First-principles data

PaInSe3 (space group Cmcm)
functional: r²SCAN+rVV10
volume: 29.7 Å³/atom